Relaxed structures from a DFT study of these cases:
- an O vacancy with 2 N in place of 2 O beside it near the interface of amorphous HfO2 on amorphous InGa3Zn2O8
- an O vacancy near the interface of amorphous HfO2 on amorphous InGa3Zn2O8

They can include metastable forms and reference structures, such as a clean host or a free molecule. Learned potentials proposed many of the starting structures, and made any amorphous part.

A periodic cell (Ga30Hf40In10N2O157Zn20, charge +5, net moment 1 μB), relaxed in r2SCAN:
259
Lattice="11 0 0 0 11 0 0 0 25.96" pbc="T T T"
Ga 0.89 4.927 0.218
O 0.623 1.45 0.505
Ga 1.859 9.396 0.575
O 4.454 10.975 0.654
O 4.567 5.755 0.76
O 0.661 8.021 0.787
Zn 4.855 1.89 0.944
O 3.503 8.488 0.939
O 10.29 5.865 0.997
In 9.689 2.45 1.054
O 7.719 9.977 1.349
O 1.869 5.62 1.692
O 7.278 5.886 1.713
Zn 7.296 0.851 1.786
Zn 7.181 7.979 1.788
In 9.806 9.898 1.89
O 1.002 10.377 1.947
Zn 5.766 4.61 2.042
O 3.223 2.008 2.086
Ga 4.608 9.795 2.112
Ga 1.436 1.366 2.2
O 6.237 2.649 2.163
Zn 2.731 3.886 2.335
Ga 0.503 6.857 2.317
O 9.199 7.886 2.348
O 9.366 0.905 2.533
Ga 8.976 5.53 2.543
In 3.501 6.848 2.456
O 0.859 3.192 2.623
O 8.941 3.669 2.577
O 5.356 8.115 2.837
O 5.851 0.078 3.077
O 4.192 4.817 3.316
O 1.696 7.906 3.28
O 3.377 10.239 3.416
Zn 4.153 1.085 3.632
Zn 7.541 2.904 3.646
O 10.629 5.823 3.613
Ga 1.552 9.749 3.707
O 1.167 0.793 4.054
Ga 0.389 4.202 4.101
O 8.172 6.074 4.243
O 10.331 9.696 4.215
In 9.122 7.921 4.499
In 10.094 0.913 4.566
Ga 6.778 10.64 4.586
O 3.712 6.977 4.713
Ga 5.586 7.837 4.696
O 7.185 8.876 4.773
O 8.041 0.99 5.038
Ga 3.713 5.092 5.096
O 3.719 2.045 5.184
O 10.365 3.085 5.185
O 6.686 3.594 5.174
O 1.852 4.781 5.166
Ga 7.361 5.216 5.61
O 1.787 9.558 5.61
O 5.954 6.38 5.776
Ga 2.843 8.108 5.89
In 2.022 1.134 5.96
O 5.903 0.196 6.121
Zn 5.143 2.83 6.148
O 4.619 8.719 6.341
O 9.934 7.753 6.447
Zn 10.977 9.383 6.364
O 10.866 0.362 6.626
O 4.103 4.472 6.838
Ga 7.482 1.087 6.854
Ga 10.586 3.229 6.997
Zn 1.768 5.255 7.043
O 8.288 5.168 7.245
O 1.327 2.653 7.257
O 2.079 7.244 7.306
Ga 4.756 10.328 7.258
Zn 5.6 7.275 7.417
O 3.113 0.186 7.533
O 6.33 2.314 7.636
Ga 9.612 6.417 7.637
O 9.171 2.254 7.717
O 8.339 10.696 7.825
O 10.895 4.918 7.892
Ga 9.965 0.496 8.312
O 7.146 7.705 8.473
In 7.722 3.611 8.662
Ga 4.286 4.628 8.743
O 0.278 9.897 8.806
O 5.784 10.397 8.816
Zn 2.064 2.288 8.944
O 4.496 6.595 8.864
Ga 7.458 9.44 8.914
Ga 2.125 10.311 8.857
O 2.384 5.276 9.061
Ga 2.753 7.278 9.068
O 3.466 9.116 9.227
Zn 5.476 1.497 9.311
O 9.945 7.002 9.359
O 3.884 2.869 9.452
O 6.06 4.639 9.527
Ga 0.744 4.804 9.736
O 2.056 0.639 10.142
O 7.174 2.014 10.109
Ga 10.662 8.597 10.078
O 9.843 0.941 10.171
O 0.731 3.029 10.191
In 6.25 6.672 10.193
O 8.792 9.362 10.314
O 1.473 7.806 10.357
O 8.724 4.206 10.503
Ga 4.623 9.868 10.572
Ga 9.359 5.943 10.85
O 4.839 0.641 10.989
O 6.086 8.783 10.954
Zn 0.472 0.193 11.098
Ga 8.205 0.878 11.091
In 3.382 2.021 11.424
N 0.043 5.407 11.395
Zn 7.07 3.484 11.503
O 7.971 6.874 11.469
In 10.2 2.877 11.649
O 4.931 6.552 11.806
Ga 7.772 8.823 11.849
O 0.163 9.269 11.937
Ga 1.901 8.324 12.148
O 3.578 9.239 12.129
O 2.847 4.019 12.173
O 7.588 10.709 12.348
O 8.322 2.193 12.531
Ga 4.332 5.062 12.555
O 10.876 0.986 12.724
O 5.744 3.903 12.745
Hf 1.248 5.052 12.91
O 2.47 6.676 12.922
Zn 5.391 8.074 12.908
O 2.724 1.014 13.077
O 0.347 3.365 13.475
Zn 10.29 10.226 13.478
O 7.273 8.307 13.556
Zn 3.334 10.258 13.76
Hf 7.322 0.792 14.134
O 10.11 6.559 14.09
Hf 1.219 1.662 14.209
O 1.949 8.696 14.308
O 4.288 5.333 14.488
Zn 8.045 6.849 14.46
O 5.633 2.102 14.715
O 7.76 4.891 14.812
Hf 3.237 7.126 14.833
O 4.816 8.223 14.804
O 8.85 10.626 14.758
Hf 5.895 4.075 14.873
O 0.978 5.707 15.048
N 10.509 5.718 14.964
O 0.45 10.891 15.114
O 6.013 10.684 15.274
O 8.355 2.119 15.375
O 2.701 2.435 15.484
O 3.197 10.64 15.635
O 0.007 2.284 15.81
Hf 9.328 3.871 15.815
Hf 4.515 1.08 16.114
Hf 9.768 0.762 16.207
O 7.759 7.531 16.323
Hf 1.39 9.467 16.255
Hf 6.169 8.923 16.432
O 2.546 7.555 16.672
O 10.861 7.956 16.675
O 5.715 4.117 16.882
O 0.009 4.255 17.078
Hf 1.77 3.004 17.187
Hf 0.824 6.243 17.28
O 5.336 7.229 17.44
O 8.483 4.457 17.453
O 10.316 10.328 17.53
O 5.91 1.268 17.573
O 7.599 9.805 17.684
Hf 6.813 5.803 17.836
Hf 9.127 8.441 17.775
O 9.425 1.848 17.944
O 3.51 2.003 17.87
O 2.238 9.975 17.947
O 2.26 4.872 17.993
O 5.036 9.71 17.981
O 1.027 1.69 18.482
Hf 3.647 8.146 18.497
Hf 5.324 2.945 18.758
O 8.196 6.92 18.812
Hf 10.042 3.68 18.945
O 10.743 5.803 18.938
O 1.624 7.488 19.003
Hf 6.402 0 19.201
Hf 10.107 0.425 19.299
Hf 2.696 0.513 19.34
O 6.019 4.911 19.377
O 10.143 8.457 19.544
O 3.819 6.54 19.739
O 6.92 2.181 19.761
O 4.65 0.961 19.951
Hf 1.808 5.635 20.031
O 3.276 9.458 20.131
O 8.361 10.809 20.069
O 0.734 3.887 20.248
O 8.779 4.55 20.153
O 0.821 10.808 20.203
O 4.246 3.481 20.417
O 9.897 2.105 20.489
Hf 9.467 6.519 20.503
Hf 0.957 8.8 20.583
O 6.156 9.794 20.925
O 2.381 1.667 21.104
Hf 4.771 5.363 21.215
Hf 7.639 3.264 21.336
O 0.441 6.791 21.301
O 8.1 7.726 21.363
Hf 0.581 2.318 21.607
O 2.675 5.586 21.808
Hf 8.096 9.67 21.825
Hf 4.396 9.08 21.905
O 10.305 9.516 21.919
Hf 4.235 2.054 22.009
O 6.67 4.925 21.962
O 5.328 7.21 22.048
O 2.304 8.458 22.171
O 9.156 5.665 22.414
O 4.235 0.008 22.524
O 6.261 2.162 22.485
O 4.288 4.003 22.901
O 8.738 2.848 22.974
Hf 7.266 6.699 22.967
Hf 1.666 6.797 23.146
O 0.535 3.524 23.168
O 0.457 0.978 23.277
O 7.238 8.729 23.507
O 8.699 10.794 23.491
Hf 10.671 10.187 23.754
Hf 9.674 4.441 23.933
O 3.201 1.782 24.034
O 0.343 8.246 23.981
O 4.298 8.963 24.045
Hf 7.148 2.2 24.412
O 3.154 6.38 24.433
O 0.341 5.837 24.545
O 5.842 5.968 24.482
O 6.116 0.338 24.636
Hf 3.972 10.913 24.573
Hf 1.309 2.213 24.738
O 8.571 6.501 24.69
Hf 4.183 4.5 24.797
O 1.963 10.411 25.023
O 8.097 3.898 25.146
Hf 7.524 9.99 25.18
O 5.478 3.026 25.39
Hf 10.219 7.416 25.443
Hf 4.691 7.488 25.38
O 9.631 9.446 25.527
O 10.72 3.546 25.564
O 2.377 3.857 25.574
Zn 7.256 5.492 25.816
O 8.213 1.251 25.911
O 6.374 8.375 25.956

A periodic cell (Ga30Hf40In10N2O157Zn20, charge +4), relaxed in r2SCAN:
259
Lattice="11 0 0 0 11 0 0 0 25.96" pbc="T T T"
Ga 0.897 4.937 0.199
O 0.636 1.456 0.505
Ga 1.861 9.407 0.579
O 4.444 10.976 0.658
O 4.569 5.765 0.753
O 0.655 8.037 0.79
Zn 4.855 1.89 0.947
O 3.503 8.49 0.934
O 10.297 5.876 0.988
In 9.714 2.461 1.074
O 7.725 9.986 1.348
O 1.869 5.613 1.685
O 7.275 5.884 1.711
Zn 7.305 0.86 1.78
Zn 7.174 7.983 1.793
In 9.807 9.897 1.901
Zn 5.767 4.606 2.028
O 1.012 10.387 1.957
O 3.222 2.002 2.095
Ga 4.594 9.795 2.119
Ga 1.438 1.352 2.212
O 6.247 2.647 2.156
Zn 2.719 3.877 2.336
Ga 0.506 6.849 2.31
In 3.502 6.843 2.447
O 9.179 7.871 2.35
O 9.371 0.918 2.541
Ga 8.974 5.55 2.547
O 0.846 3.174 2.627
O 8.946 3.684 2.591
O 5.349 8.113 2.842
O 5.84 0.077 3.072
O 4.194 4.8 3.303
O 1.696 7.903 3.266
O 3.367 10.225 3.436
Zn 7.542 2.902 3.645
O 10.636 5.813 3.611
Zn 4.132 1.069 3.651
Ga 1.528 9.742 3.735
O 1.181 0.787 4.087
Ga 0.379 4.187 4.109
O 10.325 9.706 4.157
O 8.177 6.086 4.253
In 9.13 7.94 4.503
In 10.096 0.893 4.584
Ga 6.766 10.629 4.576
O 3.696 6.947 4.698
Ga 5.571 7.829 4.705
O 7.176 8.866 4.772
O 8.027 0.982 5.034
Ga 3.709 5.069 5.084
O 3.71 2.077 5.176
O 10.403 3.057 5.222
O 6.682 3.595 5.172
O 1.858 4.736 5.159
Ga 7.359 5.218 5.607
O 1.739 9.485 5.625
O 5.928 6.356 5.771
Ga 2.807 8.048 5.886
In 2.014 1.202 6
O 5.878 0.164 6.113
Zn 5.133 2.844 6.147
O 4.592 8.679 6.33
O 9.924 7.752 6.441
Zn 0.005 9.36 6.527
O 10.866 0.384 6.64
Ga 7.445 1.07 6.843
O 4.059 4.469 6.867
Ga 10.609 3.201 7.045
Zn 1.819 5.121 7.077
O 8.273 5.165 7.243
O 2.074 7.155 7.301
Ga 4.735 10.284 7.254
O 1.369 2.679 7.362
Zn 5.54 7.224 7.422
O 3.096 0.139 7.494
O 6.293 2.296 7.627
Ga 9.637 6.385 7.605
O 9.152 2.25 7.719
O 8.32 10.68 7.79
O 10.895 4.913 7.883
Ga 9.931 0.498 8.315
O 7.056 7.705 8.487
In 7.694 3.595 8.644
O 0.24 9.797 8.696
Ga 4.26 4.596 8.792
Ga 2.092 10.268 8.819
O 5.756 10.376 8.817
O 4.455 6.562 8.893
Ga 7.434 9.431 8.882
Zn 2.053 2.258 9.13
O 2.362 5.238 9.127
Ga 2.706 7.246 9.07
O 3.443 9.078 9.213
Zn 5.419 1.443 9.308
O 9.877 7.011 9.321
O 6.044 4.626 9.532
O 3.881 2.873 9.571
Ga 0.707 4.785 9.77
O 2.018 0.551 10.096
O 7.135 1.972 10.066
O 0.543 3.005 10.131
Ga 10.62 8.592 10.058
O 9.808 0.871 10.166
In 6.183 6.678 10.214
O 1.418 7.779 10.347
O 8.743 9.339 10.286
O 8.605 4.202 10.512
Ga 4.548 9.843 10.622
Ga 9.271 5.941 10.786
O 4.838 0.611 11.018
Zn 0.492 0.26 11.123
Ga 8.168 0.869 11.076
O 6.01 8.761 11.062
Zn 6.896 3.467 11.437
N 10.931 5.409 11.365
O 7.913 6.878 11.445
In 3.753 2.224 11.715
In 10.093 2.935 11.668
O 4.966 6.452 11.893
Ga 7.76 8.818 11.851
O 0.13 9.277 11.922
Ga 1.849 8.309 12.136
O 3.474 9.24 12.111
O 2.564 4.019 12.366
O 7.644 10.689 12.364
O 8.195 2.214 12.507
O 5.313 3.633 12.526
Ga 4.063 5.087 12.595
O 10.838 1.045 12.718
O 2.411 6.64 12.925
O 2.709 1.042 13.047
Zn 5.5 7.95 12.989
Hf 0.938 5.191 13.058
Zn 10.314 10.24 13.474
O 0.079 3.44 13.565
O 7.386 8.265 13.586
Zn 3.293 10.275 13.725
Hf 7.38 0.792 14.139
Hf 1.212 1.773 14.146
O 10.364 6.465 14.118
O 1.944 8.681 14.316
O 4.342 5.351 14.483
Zn 8.3 6.843 14.455
O 5.691 2.107 14.688
O 7.794 4.867 14.703
Hf 5.921 4.085 14.842
Hf 3.215 7.117 14.845
O 4.829 8.201 14.803
O 8.903 10.615 14.78
O 0.524 10.951 15.072
O 1.262 5.55 15.214
N 10.705 5.704 15.246
O 8.446 2.118 15.333
O 6.059 10.685 15.266
O 2.741 2.422 15.458
O 3.272 10.617 15.61
Hf 9.445 3.887 15.745
O 0.09 2.295 15.832
Hf 4.547 1.082 16.087
Hf 9.83 0.782 16.198
Hf 1.434 9.516 16.244
O 7.83 7.522 16.306
Hf 6.214 8.905 16.398
O 2.577 7.604 16.686
O 10.917 8.056 16.687
O 5.759 4.12 16.798
O 0.038 4.201 17.145
Hf 1.815 3.03 17.17
Hf 0.792 6.267 17.198
O 8.527 4.491 17.373
O 5.387 7.235 17.416
O 10.358 10.366 17.535
O 5.947 1.276 17.555
O 7.634 9.81 17.665
Hf 6.883 5.817 17.797
Hf 9.167 8.47 17.767
O 9.453 1.852 17.942
O 3.557 2.023 17.85
O 2.291 10.035 17.934
O 2.268 4.901 18.003
O 5.086 9.708 17.966
O 1.078 1.728 18.493
Hf 3.678 8.171 18.483
Hf 5.361 2.948 18.741
O 8.211 6.952 18.808
Hf 10.049 3.693 18.924
O 10.748 5.846 18.91
O 1.651 7.554 19.025
Hf 6.42 10.995 19.175
Hf 10.12 0.439 19.304
Hf 2.716 0.545 19.328
O 6.032 4.912 19.312
O 10.153 8.493 19.549
O 3.85 6.559 19.709
O 6.95 2.195 19.755
O 4.679 0.974 19.936
Hf 1.81 5.672 19.974
O 8.769 4.575 20.119
O 3.31 9.481 20.128
O 8.371 10.817 20.061
O 0.845 10.831 20.2
O 0.717 3.932 20.259
O 4.292 3.482 20.406
O 9.906 2.121 20.492
Hf 9.483 6.531 20.485
Hf 0.98 8.821 20.574
O 6.173 9.802 20.916
O 2.403 1.699 21.107
Hf 4.776 5.377 21.176
Hf 7.665 3.28 21.326
O 0.44 6.819 21.297
O 8.122 7.738 21.366
Hf 0.6 2.353 21.593
O 2.685 5.606 21.764
Hf 8.108 9.683 21.82
O 6.672 4.939 21.93
Hf 4.415 9.095 21.893
O 10.305 9.55 21.919
Hf 4.26 2.067 22
O 5.34 7.219 22.035
O 2.324 8.471 22.166
O 9.157 5.654 22.398
O 4.256 0.022 22.523
O 6.283 2.178 22.485
O 4.289 4.013 22.887
Hf 7.269 6.704 22.949
O 8.754 2.853 22.973
Hf 1.676 6.804 23.116
O 0.548 3.538 23.171
O 0.465 0.993 23.271
O 7.238 8.739 23.501
O 8.696 10.809 23.495
Hf 10.675 10.205 23.75
Hf 9.682 4.45 23.925
O 3.212 1.79 24.039
O 0.353 8.261 23.969
O 4.307 8.974 24.042
Hf 7.164 2.211 24.413
O 3.162 6.385 24.414
O 0.351 5.849 24.532
O 5.848 5.976 24.473
Hf 3.978 10.922 24.571
O 6.122 0.348 24.65
Hf 1.317 2.217 24.735
O 8.58 6.518 24.675
Hf 4.191 4.503 24.782
O 1.969 10.42 25.024
O 8.093 3.921 25.128
Hf 7.529 9.991 25.175
O 5.483 3.033 25.392
Hf 10.231 7.428 25.428
Hf 4.692 7.494 25.369
O 9.633 9.453 25.522
O 10.723 3.553 25.564
O 2.384 3.866 25.565
Zn 7.265 5.516 25.809
O 8.23 1.274 25.916
O 6.378 8.375 25.957

A periodic cell (Ga30Hf40In10N2O157Zn20, charge +6), relaxed in r2SCAN:
259
Lattice="11 0 0 0 11 0 0 0 25.96" pbc="T T T"
O 6.379 8.412 0.008
Ga 0.907 4.937 0.213
O 0.639 1.453 0.483
Ga 1.877 9.415 0.574
O 4.46 10.963 0.648
O 4.599 5.763 0.744
O 0.622 8.089 0.846
O 3.505 8.485 0.924
Zn 4.898 1.873 0.963
In 9.717 2.435 1.045
O 10.338 5.89 0.982
O 7.765 9.966 1.368
O 1.914 5.622 1.668
O 7.293 5.88 1.744
Zn 7.346 0.84 1.823
Zn 7.197 7.976 1.795
In 9.845 9.844 1.911
O 1.06 10.404 1.949
Zn 5.809 4.589 2.044
O 3.26 1.981 2.091
Ga 4.618 9.782 2.107
Ga 1.466 1.351 2.192
O 6.293 2.633 2.159
Zn 2.772 3.868 2.324
Ga 0.568 6.844 2.324
In 3.542 6.824 2.447
O 9.161 7.809 2.385
O 9.389 0.895 2.517
O 9.001 3.711 2.517
O 0.914 3.176 2.594
Ga 9.026 5.58 2.56
O 5.37 8.095 2.809
O 5.87 0.052 3.071
O 4.242 4.777 3.299
O 1.763 7.888 3.278
O 3.41 10.181 3.447
Zn 4.143 1.032 3.638
Zn 7.639 2.951 3.594
O 10.719 5.798 3.609
Ga 1.562 9.726 3.718
O 1.215 0.755 4.071
Ga 0.452 4.167 4.093
O 10.379 9.646 4.104
O 8.304 6.004 4.33
In 10.132 0.835 4.545
In 9.157 7.909 4.548
Ga 6.804 10.602 4.571
O 3.753 6.915 4.704
Ga 5.606 7.795 4.652
O 7.194 8.835 4.768
O 8.104 0.869 5.066
O 10.408 2.979 5.079
Ga 3.783 5.022 5.099
O 3.758 1.939 5.228
O 6.857 3.484 5.204
O 1.944 4.664 5.187
O 1.775 9.468 5.62
Ga 7.416 5.149 5.652
O 6.007 6.327 5.688
Ga 2.866 8.046 5.85
In 2.019 1.109 5.987
O 5.934 0.183 6.111
Zn 5.265 2.696 6.075
O 4.639 8.669 6.351
O 9.876 7.794 6.537
Zn 0.058 9.307 6.55
O 10.827 0.282 6.622
O 4.388 4.364 6.747
Ga 7.533 1.069 6.848
Ga 10.569 3.224 6.881
Zn 1.714 5.181 7.072
Ga 4.742 10.327 7.172
O 1.23 2.516 7.307
O 2.159 7.16 7.308
Zn 5.785 7.248 7.319
O 10.829 4.957 7.407
O 8.158 5.206 7.396
O 3.088 0.071 7.527
Ga 9.644 6.352 7.636
O 9.182 2.24 7.665
O 6.38 2.263 7.674
O 8.291 10.729 7.965
Ga 9.98 0.524 8.297
O 7.258 7.7 8.44
Ga 4.489 4.433 8.623
In 7.796 3.525 8.701
O 0.327 9.746 8.689
O 2.646 4.824 8.842
O 4.679 6.51 8.755
O 5.634 10.359 8.826
Ga 2.997 7.208 8.931
Ga 2.097 10.361 8.902
Zn 2.047 2.578 8.977
Ga 7.369 9.432 8.963
Zn 5.543 1.375 9.352
O 10.167 6.855 9.444
O 4.008 2.654 9.47
O 3.249 9.034 9.514
O 6.142 4.513 9.637
Ga 10.543 8.628 9.969
O 1.975 0.726 10.141
O 9.943 0.969 10.144
O 7.242 1.899 10.149
In 6.336 6.596 10.117
O 0.825 3.476 10.29
O 8.834 9.34 10.309
O 2.079 6.742 10.476
O 8.92 4.081 10.629
Ga 1.895 4.907 10.561
Ga 4.659 9.77 10.63
O 6.216 8.759 10.77
Ga 9.457 5.839 10.873
Ga 8.325 0.743 11.069
O 4.946 0.492 11.257
In 3.405 1.871 11.413
O 8.03 6.805 11.382
In 10.413 2.606 11.528
Zn 7.214 3.381 11.547
O 0.669 8.918 11.475
Zn 1.039 10.841 11.61
O 5.092 6.421 11.818
Ga 7.795 8.687 11.811
Ga 2.208 7.906 11.922
O 3.021 4.058 11.956
N 10.873 5.659 12.194
O 3.753 8.985 12.214
O 7.84 10.54 12.397
Ga 4.614 4.882 12.539
O 8.261 1.986 12.606
O 10.759 0.728 12.716
O 2.477 0.744 12.933
O 5.868 3.579 12.867
Zn 5.392 7.911 13.014
O 0.737 3.063 13.123
O 2.391 6.543 13.156
N 10.843 5.41 13.383
O 7.283 8.24 13.522
Zn 9.475 10.599 13.584
Zn 3.521 10.268 13.793
Hf 1.891 4.516 13.881
Hf 6.851 1.041 13.987
O 9.652 5.406 14.104
Hf 1.026 1.377 14.349
O 4.074 4.943 14.389
Zn 7.913 6.789 14.501
O 2.204 8.908 14.57
O 5.344 10.456 14.839
O 5.148 1.921 14.894
O 4.986 7.69 14.917
Hf 3.088 7.14 14.976
O 8.039 10.838 15.018
Hf 5.735 3.859 15.102
O 7.337 5.077 15.107
O 10.846 10.729 15.137
O 10.314 2.247 15.327
O 7.663 2.466 15.278
O 2.086 2.997 15.275
O 1.659 5.707 15.52
O 2.403 0.338 15.61
Hf 9.079 3.968 15.691
Hf 9.278 0.827 16.255
O 7.785 7.655 16.307
Hf 6.074 8.853 16.284
Hf 1.202 9.596 16.288
Hf 4.367 0.654 16.372
O 10.739 8.008 16.699
O 2.447 7.754 16.82
O 10.916 4.262 16.896
O 5.468 4.118 17.032
Hf 1.765 3.212 17.272
Hf 0.81 6.369 17.283
O 4.575 9.832 17.331
O 8.419 4.538 17.445
O 5.865 1.228 17.614
O 5.366 7.381 17.583
O 10.018 10.435 17.559
O 3.383 1.992 17.824
Hf 8.975 8.521 17.835
O 7.307 9.793 17.819
O 9.198 1.954 17.91
Hf 6.769 5.822 17.864
O 2.009 10.189 17.973
O 2.193 4.934 18.155
O 0.77 1.948 18.454
Hf 3.567 8.207 18.527
Hf 5.252 2.958 18.81
O 8.104 6.96 18.838
Hf 10.006 3.759 18.861
O 10.687 5.824 18.902
O 1.572 7.581 19.087
Hf 6.51 0.159 19.34
Hf 10.109 0.582 19.27
Hf 2.662 0.562 19.413
O 5.989 4.923 19.407
O 10.066 8.473 19.565
O 6.91 2.223 19.78
O 3.784 6.603 19.755
O 4.63 1.038 19.94
O 3.408 9.609 20.036
O 8.72 4.591 20.093
Hf 1.74 5.712 20.101
O 8.418 10.895 20.129
O 0.758 10.897 20.226
O 0.652 3.988 20.315
O 4.184 3.528 20.435
O 9.812 2.216 20.48
Hf 9.418 6.514 20.5
Hf 0.801 8.854 20.633
O 6.185 9.874 20.939
O 2.334 1.744 21.103
Hf 4.752 5.413 21.222
O 0.371 6.84 21.349
Hf 7.669 3.324 21.358
O 8.107 7.753 21.393
Hf 0.516 2.393 21.612
O 2.662 5.641 21.841
Hf 4.397 9.121 21.898
Hf 8.117 9.694 21.878
O 6.647 4.963 21.965
O 5.331 7.258 22.046
O 10.297 9.52 21.981
Hf 4.213 2.117 22.052
O 2.316 8.505 22.068
O 9.109 5.628 22.395
O 4.219 0.048 22.508
O 6.25 2.209 22.475
O 4.284 4.056 22.917
O 8.743 2.863 22.992
Hf 7.262 6.716 22.983
O 0.526 3.564 23.182
Hf 1.693 6.864 23.172
O 0.447 1.017 23.275
O 7.253 8.758 23.529
O 8.715 10.831 23.518
Hf 10.696 10.232 23.815
O 3.208 1.809 24.024
Hf 9.668 4.472 23.957
O 0.41 8.304 24.023
O 4.293 8.989 24.024
Hf 7.149 2.215 24.417
O 3.162 6.419 24.449
O 0.358 5.87 24.529
O 5.862 6.003 24.487
O 6.113 0.354 24.622
Hf 3.978 10.939 24.57
Hf 1.312 2.244 24.731
O 8.6 6.511 24.688
Hf 4.201 4.528 24.83
O 1.963 10.431 25.013
O 8.088 3.918 25.15
Hf 7.539 10.027 25.21
O 5.476 3.032 25.397
Hf 10.247 7.43 25.449
Hf 4.707 7.523 25.378
O 9.642 9.458 25.531
O 10.729 3.565 25.564
O 2.391 3.875 25.568
Zn 7.273 5.517 25.84
O 8.211 1.248 25.905
